At the optB88-vdW//rev-vdW-DF2 level, the surface reaction CH<sub>3</sub>CCH_ads → CH<sub>2</sub>CCH_ads + H_ads on TiN(100), N/Ti termination (remark: the same calculation in rev-vdW-DF2 missed its lab check) shows an E<sub>a</sub> from the adsorbed reactant of 1.04 eV and an E<sub>TS</sub> relative to the gas-phase reactant of 0.43 eV.
At the RPBE ΔSCF on r2SCAN+rVV10 geometries level, a Cl atom (bonded to 3 Ru of the surface) of the adsorbed product of the step TaCl5 → TaCl4* + Cl* on pristine Ru(0001) (coverage 0.99 × 10¹⁴ cm⁻²) (remark: not checked against measurements; the product may have lower forms) shows a core-level shift (CLS) of Cl 2p3/2, after addition of the surface's pre-adsorption work function, with respect to the mean over the distinct Cl atoms bound to Ta in the free TaCl<sub>5</sub> molecule of -2.09 eV.